With RPBE on r2SCAN+rVV10 geometries, we obtain for a polar Pca2_1 Hf$_{0.5}$Zr$_{0.5}$O$_{2}$(111) slab between the (0001) faces of two ruthenium electrodes shorted together (6 cation planes thick, ordered alloy, hcp Ru strained to fit the film, abrupt single-domain model, polarization counted from cubic fluorite, with Sn in place of all the outermost cations at its top interface, at the top electrode) (remark: the same calculation in r2SCAN+rVV10 missed its lab check; includes any change in the interface's bonding) a switching-induced shift of the electron injection barrier (P away from minus toward the electrode) of 0.30 eV. With r2SCAN ΔSCF, we obtain for an O atom (bonded to 1 Si at 1.86 Å and 3 W at 2.09 to 2.31 Å; bonded to the added Si; 1.4 Å outside the electrode's outer plane) at Si on Hf's site (2.8 Å into the monoclinic HfO2(010) from the electrode's outer plane) in a stack of monoclinic HfO$_{2}$(010) with tungsten(110) top and bottom electrodes (remark: atoms' shifts narrowly missed their lab check; one small model of the interface; includes a wider rearrangement of the stack; atoms move off their sites; the oxide's binding energies are probably too high) an O 1s XPS peak position in binding energy (E$_{F}$ = 0, calibrated to one measured peak) of 531.18 eV. Calculations on the reaction SnCl2(g) + H* → SnHCl2* (insertion in a surface bond) at a surface Ge atom on hydrogen-covered germanium (001) 2×1 surface (2.56 nm² supercell) with r2SCAN+rVV10 yield a transition-state interatomic distance of the Sn–Ge bond made in the reaction of 2.75 Å, a transition-state interatomic distance of the Sn–H bond made in the reaction of 1.88 Å, a TS bond length of the Ge–H bond that is cleaved of 2.10 Å and a lower bound on the TS imaginary frequency of 248 cm^-1. Calculations on a Cl atom (in ClH2Si; bonded to Si) of the adsorbed product of the step SiH2Cl2 → SiH2Cl* + Cl* on clean Cu(100) (surface coverage 0.99 nm⁻²) with PBEsol ΔSCF on r2SCAN+rVV10 geometries (remark: its lab check passed, but had no case like this; the product may have lower forms) yield a Cl 2p3/2 core-level binding energy (CLBE, Fermi-level reference, aligned to one measured peak) of 198.98 eV. With r2SCAN meta-GGA, we obtain for an O atom (bonded to 3 Ga; 3.44 Å from the defect) at an O vacancy (charge 0; the missing O was bonded to 3 Ga; nearest metals Ga at 1.6 Å, Ga at 1.7 Å, Ga at 1.8 Å, Ga at 3.2 Å and Ga at 3.4 Å) in amorphous Ga$_{2}$O$_{3}$ (remark: such values missed their lab check; a learned potential made the glass) a C_Q(¹⁷O) of 4.74 MHz and a quadrupolar asymmetry parameter η$_{Q}$ of 0.19. Calculations on a silver-for-dysprosium substitution in Dy2O3 (Ia-3, no. 206) (Wyckoff 8a site with 6 O neighbours, mean distance 2.28 Å, under the most favourable growth conditions, Δμ_Ag = 0 eV and Δμ_Dy = -7.83 eV relative to the elemental phases) with r2SCAN with HSE06 band edges (remark: the guest's 4f shell is frozen; not checked against measurements) yield a defect formation energy at the valence band maximum (q = +2) of 0.36 eV, a defect formation energy at the valence band maximum (q = +1) of 1.20 eV, a defect formation energy at the valence band maximum (q = 0) of 2.46 eV, a defect formation energy at the valence band maximum (q = -1) of 4.48 eV, a defect formation energy at the valence band maximum (q = -2) of 7.09 eV and a defect formation energy at the valence band maximum (q = -3) of 12.92 eV. Calculations on the complex of WH$_{2}$(O)F$_{2}$ with AlH$_{2}$F formed when WH(O)F$_{3}$ and AlH$_{3}$ exchange ligands in the gas phase (spin-zero state) with ωB97M-V//ωB97X-D3(BJ) (ωB97X-V for some structures) (remark: not checked against measurements) yield a ΔH(298 K) relative to separated reactants of -233.4 kJ/mol. With r2SCAN meta-GGA, we obtain for a freestanding [001]-oriented nanowire, 0.49 nm in diameter, of AlCu$_{3}$ (Pmmn) (stoichiometry Al$_{2}$Cu$_{5}$, 7 atoms per cell along the wire, b longer than a) (remark: partly reconstructed from the ideal cut; magnetic here, unlike the bulk, perhaps spuriously) an average bond length change upon relaxation from the ideal cut of -1.5 % and a largest center-to-center distance between atoms across the nanowire of 3.6 Å. With optB86b-vdW on r2SCAN geometries, we obtain for Ca migration by the vacancy mechanism in Ni2Al3 (P-3m1) (on Ni's site, paired with a vacancy of Ni) (remark: not checked against measurements; the host rearranges differently round the pair and the lone vacancy; in the lowest pair an atom of Al has filled the Ni vacancy and left its own site empty) a solute–vacancy binding enthalpy at 0 K (positive when the pair is bound) of 2.40 eV. With r2SCAN meta-GGA, we obtain for an O atom (bonded to 2 In and 1 Zn; 1.74 Å from the defect) at interstitial H (charge +1; as a hydroxyl; nearest metals Zn at 2.3 Å, In at 2.6 Å, In at 2.7 Å, In at 2.8 Å and In at 3.0 Å) in amorphous indium zinc oxide with an atomic In:Zn ratio of 2:1 (remark: not checked against measurements; a learned potential made the glass; without the cell's charged background, about 0.2 eV higher per unit of positive charge; with the core hole its sign may differ) an initial-state O 1s core-level binding energy shift relative to the O average in the defect-free film of -0.32 eV and a defect-induced initial-state shift in the O 1s binding energy of the same atom of 0.37 eV. With r2SCAN-D4/SMD//B3LYP-D4 with no outer waters and a literature proton hydration energy, we obtain for the aqueous half-reaction [Cu(C5H7O2)2(H2O)2] + e⁻ ⇌ [Cu(C5H7O2)2]⁻ + 2 H2O (ligand, in any protonation state: acetylacetonate) (remark: the same calculation in ωB97M-V/SMD missed its lab check; the method's mean absolute error on like measurements is 0.26 V) an E° vs SHE of -0.68 V. With ωB97X-D3(BJ), we obtain for the pre-reactive complex for the protonolysis reaction Ta(CH$_{3}$O)(CH$_{3}$)$_{3}$Cl + CH$_{3}$OH → Ta(CH$_{3}$O)$_{2}$(CH$_{3}$)$_{3}$ + HCl in the gas phase (spin-zero state) a distance between the Ta and Cl atoms whose bond is broken in the reaction of 2.39 Å, a tantalum-chlorine bond order from Mayer analysis for the bond that the reaction breaks of 1.01, a distance between the H and O atoms whose bond is broken in the reaction of 0.96 Å, a hydrogen-oxygen bond order from Mayer analysis for the bond that the reaction breaks of 0.94, a r(Ta–O) for the bond made in the reaction of 2.49 Å and a Ta–O Mayer BO (bond made in the reaction) of 0.22.